First-principles data

According to r2SCAN+U, FeBi12O20 (I222, #23) has an average second-order on-site IFC of Bi atoms of 218 N/m, an average second-order on-site IFC of Fe atoms of 407 N/m and an average second-order on-site IFC of O atoms of 147 N/m.

At the r²SCAN level, Pd2La2AsPO2 (P4mm, #99) shows an average second-order on-site IFC of La atoms of 156 N/m, an average second-order on-site IFC of Pd atoms of 100 N/m, an average second-order on-site IFC of As atoms of 116 N/m, an average second-order on-site IFC of P atoms of 119 N/m and an average second-order on-site IFC of O atoms of 119 N/m.

According to r2SCAN+rVV10, delta-GeS2 has an average second-order on-site IFC of Ge atoms of 266 N/m and an average second-order on-site IFC of S atoms of 155 N/m.

According to r2SCAN+rVV10, m-GaTe has an average second-order on-site IFC of Ga atoms of 131 N/m and an average second-order on-site IFC of Te atoms of 108 N/m.

At the r²SCAN level, AgAlCr4S8 (F-43m) shows an average second-order on-site IFC of Ag atoms of 84 N/m, an average second-order on-site IFC of Al atoms of 167 N/m, an average second-order on-site IFC of Cr atoms of 190 N/m and an average second-order on-site IFC of S atoms of 158 N/m.

According to r²SCAN, Ga5AgSe4S4 (P-42m, #111) has an average second-order on-site IFC of Ag atoms of 55 N/m, an average second-order on-site IFC of Ga atoms of 164 N/m, an average second-order on-site IFC of Se atoms of 138 N/m and an average second-order on-site IFC of S atoms of 140 N/m.

According to r2SCAN+rVV10, tetragonal BiOI (P4/nmm, #129) has an average second-order on-site IFC of Bi atoms of 133 N/m, an average second-order on-site IFC of O atoms of 121 N/m and an average second-order on-site IFC of I atoms of 51 N/m.

According to r²SCAN, Ca2Zr7O16 (R-3) has an average second-order on-site IFC of Ca atoms of 95 N/m, an average second-order on-site IFC of Zr atoms of 356 N/m and an average second-order on-site IFC of O atoms of 204 N/m.

According to r2SCAN+rVV10, OsY4Br4 (C2/c, #15) has an average second-order on-site IFC of Y atoms of 127 N/m, an average second-order on-site IFC of Os atoms of 211 N/m and an average second-order on-site IFC of Br atoms of 57 N/m.

At the r²SCAN level, NbO2 (C2/m, #12) shows an average second-order on-site IFC of Nb atoms of 451 N/m and an average second-order on-site IFC of O atoms of 206 N/m.

At the r²SCAN level, TaIrMgO6 (P42nm, #102) shows an average second-order on-site IFC of Mg atoms of 158 N/m, an average second-order on-site IFC of Ir atoms of 686 N/m, an average second-order on-site IFC of Ta atoms of 358 N/m and an average second-order on-site IFC of O atoms of 234 N/m.

At the r2SCAN+rVV10 level, C4H8BNaO4 (C2/c) shows an average second-order on-site IFC of Na atoms of 57 N/m, an average second-order on-site IFC of H atoms of 225 N/m, an average second-order on-site IFC of B atoms of 544 N/m, an average second-order on-site IFC of C atoms of 799 N/m and an average second-order on-site IFC of O atoms of 407 N/m.